Within derived from AMSET without the carriers' screening of phonons (r²SCAN's bands fitted to HSE06's, with spin-orbit coupling), and from the phonons' Boltzmann equation (r²SCAN), KBaYMoO6 [F-43m, no. 216] (temperature: 300) is found to have a peak figure of merit with electrons at 900 K for the lattice scaled from 300 K of 0.54. Cd5Se4S [P3m1, no. 156] was studied in derived from AMSET without the carriers' screening of phonons (r²SCAN's bands fitted to HSE06's, with spin-orbit coupling), and from the phonons' Boltzmann equation (r²SCAN+rVV10), where its peak figure of merit with electrons at 900 K for the lattice scaled from 300 K equals 0.29. Within derived from AMSET without the carriers' screening of phonons (r²SCAN's bands fitted to HSE06's, with spin-orbit coupling), and from the phonons' Boltzmann equation (r²SCAN), zincospiroffite (Zn2Te3O8) (temperature: 300) is found to have a peak figure of merit with electrons at 900 K for the lattice scaled from 300 K of 0.24. Within derived from AMSET without the carriers' screening of phonons (r²SCAN's bands fitted to HSE06's, with spin-orbit coupling), and from the phonons' Boltzmann equation (r²SCAN+U), TlCuO [I4/m, no. 87] is found to have a peak figure of merit with electrons at 900 K for the lattice scaled from 300 K of 1.03. Ag2PdO3 [R32, no. 155] (temperature: 300) was studied in derived from AMSET without the carriers' screening of phonons (r²SCAN's bands fitted to HSE06's, with spin-orbit coupling), and from the phonons' Boltzmann equation (r²SCAN), where its peak figure of merit with electrons at 900 K for the lattice scaled from 300 K equals 2.06. LiMoO2 [F-43m, no. 216] was studied in derived from AMSET without the carriers' screening of phonons (r²SCAN's bands fitted to HSE06's, with spin-orbit coupling), and from the phonons' Boltzmann equation (r²SCAN), where its peak figure of merit with electrons at 900 K for the lattice scaled from 300 K equals 0.14. gamma′-vanadium pentoxide (temperature: 300) was studied in derived from AMSET without the carriers' screening of phonons (r²SCAN's bands fitted to HSE06's, with spin-orbit coupling), and from the phonons' Boltzmann equation (r²SCAN+rVV10), where its peak figure of merit with electrons at 900 K for the lattice scaled from 300 K equals 0.3. Within derived from AMSET without the carriers' screening of phonons (r²SCAN's bands fitted to HSE06's, with spin-orbit coupling), and from the phonons' Boltzmann equation (r²SCAN), Hf4Zr6Rh9AuSn2Bi8 [P-4] (temperature: 300) is found to have a peak figure of merit with electrons at 900 K for the lattice scaled from 300 K of 1.03. Within derived from AMSET without the carriers' screening of phonons (r²SCAN's bands fitted to HSE06's, with spin-orbit coupling), and from the phonons' Boltzmann equation (r²SCAN), Al5C3N [P63/mmc, no. 194] is found to have a peak figure of merit with electrons at 900 K for the lattice scaled from 300 K of 0.19. Within derived from AMSET without the carriers' screening of phonons (r²SCAN's bands fitted to HSE06's, with spin-orbit coupling), and from the phonons' Boltzmann equation (r²SCAN+U), Cu2MoO4 [P2/c] (temperature: 300) is found to have a peak figure of merit with electrons at 900 K for the lattice scaled from 300 K of 0.55. Within derived from AMSET without the carriers' screening of phonons (r²SCAN's bands fitted to HSE06's, with spin-orbit coupling), and from the phonons' Boltzmann equation (r²SCAN+rVV10), Sr3SnI2 [C2/m, no. 12] (temperature: 300) is found to have a peak figure of merit with electrons at 900 K for the lattice scaled from 300 K of 2.26. Within derived from AMSET without the carriers' screening of phonons (r²SCAN's bands fitted to HSE06's, with spin-orbit coupling), and from the phonons' Boltzmann equation (r²SCAN), wurtzite aluminum antimonide (temperature: 300) is found to have a peak figure of merit with electrons at 900 K for the lattice scaled from 300 K of 0.71. Zn2GeSe4 [I-42m, no. 121] (temperature: 300) was studied in derived from AMSET without the carriers' screening of phonons (r²SCAN's bands fitted to HSE06's, with spin-orbit coupling), and from the phonons' Boltzmann equation (r²SCAN), where its peak figure of merit with electrons at 900 K for the lattice scaled from 300 K equals 0.29. wurtzite zinc oxide [P63mc, no. 186] was studied in derived from AMSET without the carriers' screening of phonons (r²SCAN's bands fitted to HSE06's, with spin-orbit coupling), and from the phonons' Boltzmann equation (r²SCAN), where its peak figure of merit with electrons at 900 K for the lattice scaled from 300 K equals 0.020. AgGaTe2 [Pna21] (temperature: 300) was studied in derived from AMSET without the carriers' screening of phonons (r²SCAN's bands fitted to HSE06's, with spin-orbit coupling), and from the phonons' Boltzmann equation (r²SCAN), where its peak figure of merit with electrons at 900 K for the lattice scaled from 300 K equals 1.01. MgCd7Te16 [P-1] (temperature: 300) was studied in derived from AMSET without the carriers' screening of phonons (r²SCAN's bands fitted to HSE06's, with spin-orbit coupling), and from the phonons' Boltzmann equation (r²SCAN+rVV10), where its peak figure of merit with electrons at 900 K for the lattice scaled from 300 K equals 2.08.